Simulation summary

compound, system, method, remark, Arrhenius activation energy of molecular desorption (250 °C) [eV], log10 of the rate constant of molecular desorption in s⁻¹ (150 °C), log10 of the rate constant of molecular desorption in s⁻¹ (250 °C)
bare TiN(100) surface, "bis(cyclopentadienyl)ruthenium adsorbed on a full inhibitor layer of pyridine (bound by pyridine → C5H4N* + ½ H2; 4.5 per nm²), less one molecule per cell,, lateral cell area: 1.78 nm²", transition-state theory on rev-vdW-DF2//r²SCAN+rVV10, not checked against measurements; with estimated vibrations, 0.39, 11.6, 12.5
β-Si3N4(0001) with 6.0 OH and 6.0 NH per nm², "tricarbonyl(2,3-dimethylbutadiene)ruthenium adsorbed, 1.50 nm² cell", transition-state theory on HSE06-D3(BJ)//r²SCAN+rVV10, not checked against measurements; the slab has a lower form, 0.57, 11.5, 12.8